Simulation summary

HSE06 gives Cs2(N3)I [I4/mmm] a calculated band gap of 5.35 eV.
r2SCAN gives Ni2SnGe [#59] a calculated band gap of 0.00 eV.
Experimentally, Ga2Se3 (β, Cc) has a band gap of 2.04 eV (77 K, indirect, electroabsorption). r2SCAN+rVV10 gives Ga2Se3 [#156] a calculated band gap of 1.13 eV.
HSE06 predicts that AgAu2TaTe4 [#111] has a calculated band gap of 1.65 eV.
HSE06 predicts that CeZnAsN [#129] has a calculated band gap of 0.77 eV.
HSE06 gives CaMn(BO3)2 [#148] a calculated band gap of 3.85 eV.
HSE06 gives CeMgV2O8 [#12] a calculated band gap of 3.68 eV.
HSE06 with spin-orbit coupling gives BaNb2O4 [#57] a calculated band gap of 1.46 eV.